First-principles data

Compound  Symmetry  Method  Bulk modulus [GPa]
NbFeGe  Amm2  r2SCAN  173
Sr2Cu2O5  Pbam  r2SCAN  125
Cs4TlBr5  I4  r²SCAN+rVV10  14
YbRhIn4  Pmma  r2SCAN  73
Cs2S2  Immm  r²SCAN+rVV10  15
MnPd5Ga  P4/mmm  r2SCAN  150
pentlandite-type Co8PdS8  -  r2SCAN  90
C20H14CdO10  P-1  r²SCAN+rVV10  22